DFT results

At the r²SCAN+rVV10 level, Na₂SrOsCl₈ [P2/m] shows an electric field gradient (EFG) V_zz at osmium nuclei of 30.4 ×10²¹ V/m², a quadrupole asymmetry parameter for osmium of 0.06, a magnitude of the Os quadrupole coupling constant of 631 MHz and a highest-frequency Os NQR line of 316 MHz.

At the DFT-r2SCAN level, Hf2Ir6B [Fm-3m] shows an electric field gradient (EFG) V_zz at iridium nuclei of -3.81 ×10²¹ V/m², a quadrupole asymmetry parameter for iridium of 0.00, a magnitude of the Ir quadrupole coupling constant of 75.2 MHz and a highest-frequency Ir NQR line of 37.6 MHz.

According to r²SCAN+U, PbCo(PO₄)₂ [C2/m] has an electric field gradient (EFG) V_zz at phosphorus nuclei of -3.14 ×10²¹ V/m² and a quadrupole asymmetry parameter for phosphorus of 0.01.

According to DFT-r2SCAN, LaCuAu [P-6m2] has an electric field gradient (EFG) V_zz at lanthanum nuclei of -0.94 ×10²¹ V/m², a magnitude of the La quadrupole coupling constant of 4.69 MHz and a highest-frequency La NQR line of 1.00 MHz.

According to DFT-r2SCAN, V₄Ru₃Pt₂ [C2/m] has an electric field gradient (EFG) V_zz at platinum nuclei of 12.1 ×10²¹ V/m² and a quadrupole asymmetry parameter for platinum of 0.39.

According to DFT-r2SCAN, Au2SbSe [R-3m] has an electric field gradient (EFG) V_zz at gold nuclei of -2.23 ×10²¹ V/m², a quadrupole asymmetry parameter for gold of 0.00, a magnitude of the Au quadrupole coupling constant of 29.5 MHz and a highest-frequency Au NQR line of 14.7 MHz.

At the DFT-r2SCAN level, Ca₂TaIr₄Ga₃ [P-4m2] shows an electric field gradient (EFG) V_zz at tantalum nuclei of 2.33 ×10²¹ V/m².

According to DFT-r2SCAN, Y₂AuZn₁₆ [R3m] has an electric field gradient (EFG) V_zz at gold nuclei of -6.43 ×10²¹ V/m², a quadrupole asymmetry parameter for gold of 0.00, a magnitude of the Au quadrupole coupling constant of 85.1 MHz and a highest-frequency Au NQR line of 42.5 MHz.

At the DFT-r2SCAN level, Hf₃Pd₂AuAl₃ [P-62m] shows an electric field gradient (EFG) V_zz at gold nuclei of -10.1 ×10²¹ V/m², a quadrupole asymmetry parameter for gold of 0.00, a magnitude of the Au quadrupole coupling constant of 134 MHz and a highest-frequency Au NQR line of 66.9 MHz.

According to DFT-r2SCAN, MgIr₂Al₂ [P4/mbm] has an electric field gradient (EFG) V_zz at iridium nuclei of -25.5 ×10²¹ V/m² and a quadrupole asymmetry parameter for iridium of 0.62.

According to DFT-r2SCAN, TiTaAuC [R3m] has an electric field gradient (EFG) V_zz at gold nuclei of -37.0 ×10²¹ V/m², a quadrupole asymmetry parameter for gold of 0.00, a magnitude of the Au quadrupole coupling constant of 490 MHz and a highest-frequency Au NQR line of 245 MHz.

At the DFT-r2SCAN level, AcPd₃Au₂ [P6/mmm] shows an electric field gradient (EFG) V_zz at gold nuclei of -32.4 ×10²¹ V/m², a quadrupole asymmetry parameter for gold of 0.00, a magnitude of the Au quadrupole coupling constant of 429 MHz and a highest-frequency Au NQR line of 214 MHz.